Computed values

r2SCAN+rVV10 run on CsGdCdTe3 (space group Cmcm), at 300 K finished: κL along a = 1.5 W/m-K, phonon thermal conductivity along b = 0.45 W/m-K, lattice part of the thermal conductivity along c = 1.0 W/m-K
r2SCAN run on Co2LaGe2 (space group I4/mmm) finished: 1D u_rms(La) at 298 K = 0.077 Å, 1D u_rms(Co) at 298 K = 0.078 Å, 1D u_rms(Ge) at 298 K = 0.076 Å
r2SCAN run on barytocalcite BaCaC2O6, for T = 300 K finished: phonon frequency at which cumulative κ_lat reaches 50% of the total = 47 1/cm, phonon frequency at which cumulative κ_lat reaches 90% of the total = 206 1/cm
r2SCAN + spin-orbit coupling run on In2O3 (space group Pbca), holes (remark: The holes are so heavy that they may hop rather than move in bands, which the calculation assumes) finished: absolute Seebeck coefficient S(T = 900 K) at doping level N = 1e+18 cm⁻³ = 916 μV/K, absolute Seebeck coefficient S(T = 900 K) at doping level N = 1e+19 cm⁻³ = 722 μV/K, absolute Seebeck coefficient S(T = 900 K) at doping level N = 1e+20 cm⁻³ = 524 μV/K, absolute Seebeck coefficient S(T = 900 K) at doping level N = 1e+21 cm⁻³ = 326 μV/K
r2SCAN+rVV10 run on Al2SrSb2 (space group R-3m), for T = 300 K finished: ω at 50% κph accumulation (100 nm grains) = 75 1/cm, ω at 90% κph accumulation (100 nm grains) = 112 1/cm
r2SCAN run on ZrCrAgS4 (space group Imma) finished: phonon cutoff frequency = 372 1/cm, average phonon wavenumber = 208 1/cm, θD (from mean phonon frequency) = 400 K, widest gap in the phonon density of states = 0 1/cm, zero-point energy correction = 38.8 meV per atom, specific heat capacity at constant volume cV (T = 298 K) = 0.417 kJ/(kg K)
r2SCAN run on Ga2Ru (space group Fddd), for T = 300 K finished: phonon frequency at which cumulative κ_lat reaches 50% of the total = 82 1/cm, phonon frequency at which cumulative κ_lat reaches 90% of the total = 195 1/cm
HSE06 + spin-orbit coupling run on BaSbSe2F (space group P-1), conduction-band electrons finished: absolute Seebeck coefficient S(T = 600 K) at doping level N = 1e+18 cm⁻³ = -566 μV/K, absolute Seebeck coefficient S(T = 600 K) at doping level N = 1e+19 cm⁻³ = -369 μV/K, absolute Seebeck coefficient S(T = 600 K) at doping level N = 1e+20 cm⁻³ = -186 μV/K, absolute Seebeck coefficient S(T = 600 K) at doping level N = 1e+21 cm⁻³ = -81 μV/K
r2SCAN run on Mn2GaCr3S8 (space group R-3m) finished: u_rms,∥c(S, 298 K) = 0.082 Å, S RMS displacement ⊥ c at 298 K = 0.083 Å
r2SCAN run on TaGdO4 (space group P2/c) finished: linear strain along a (%) per 1% increase in volume = 0.23, relative change in lattice constant b (%) for a volume expansion of 1% = 0.54, per cent change in c-axis length for a unit-cell volume change of 1 per cent = 0.23
r2SCAN run on Cu2CdGeS4 (space group I-42m) finished: 1D u_rms(Cu) at 0 K = 0.054 Å, 1D u_rms(Cd) at 0 K = 0.046 Å, 1D u_rms(Ge) at 0 K = 0.040 Å, 1D u_rms(S) at 0 K = 0.050 Å
r2SCAN + spin-orbit coupling run on Ba2Ge (space group Pnma) (remark: The undoped crystal's own electrons and holes change the coefficient by 10 μV/K or more up to 10¹⁸ per cm³ at 300 K, up to 10¹⁹ at 600 K and up to 10²⁰ at 900 K, and the second set's often at heavier doping and lower temperature too. Those values, of which some even have their sign reversed, hang on the gap, and on giving electrons and holes the same relaxation time. r2SCAN usually makes a gap too narrow. HSE06 gives these bands a gap of 0.33 eV) finished: intrinsic c-axis conductivity per unit relaxation time (σc/τ) at room temperature = 0.013 ×10¹⁸ per Ω m s, intrinsic c-axis conductivity per unit relaxation time (σc/τ) at T = 600 K = 0.27 ×10¹⁸ per Ω m s, intrinsic c-axis conductivity per unit relaxation time (σc/τ) at T = 900 K = 1.0 ×10¹⁸ per Ω m s
r2SCAN + spin-orbit coupling run on AgAlGeSe4 (space group I-4) finished: intrinsic Seebeck coefficient at 900 K with DOS scattering = -975 μV/K
r2SCAN run on HfP2Se6 (space group R3) (remark: signs depend on the cell's orientation) finished: SHG coefficient d22 = -8.56 pm/V, SHG coefficient d33 = 2.98 pm/V, SHG coefficient d11 = 0.84 pm/V, SHG coefficient d31 = -0.67 pm/V
r2SCAN+rVV10 run on chalcopyrite SnMgAs2 (remark: without LO-TO splitting) finished: top zone-centre optical mode = 294 1/cm
r2SCAN + spin-orbit coupling run on TlSe-type TlS (remark: The undoped crystal's own electrons and holes change the coefficient by 10 μV/K or more up to 10¹⁸ per cm³ at 600 K and up to 10¹⁹ at 900 K, and the second set's often at heavier doping and lower temperature too. Those values, of which some even have their sign reversed, hang on the gap, and on giving electrons and holes the same relaxation time. r2SCAN usually makes a gap too narrow. HSE06 gives these bands a gap of 1.04 eV) finished: electrical conductivity per relaxation time σ/τ of the undoped material at room temperature = 1.8e-05 ×10¹⁸ per Ω m s, electrical conductivity per relaxation time σ/τ of the undoped material at 600 K = 0.017 ×10¹⁸ per Ω m s, electrical conductivity per relaxation time σ/τ of the undoped material at 900 K = 0.21 ×10¹⁸ per Ω m s